hexagonal MoAl5 (space group P6_322, #182), point defect Li_Al (site 2 of 3), dopant: Li, 2.5% / v2-sregTM / density of states within about 0.4 eV of the Fermi level: 0.230 states/eV per atom
monoclinic Zr4SiC2 (space group P2_1/m, #11), neutral point defect V_Zr (16-fold site), supercell of 28 atoms / HISS / density of states within about 0.4 eV of the Fermi level: 0.377 states/eV per atom